DFT results

r2SCAN+rVV10 gives Cs₂Pd (space group P6₃/mmc, no. 194) a theoretical band gap of 1.4 eV.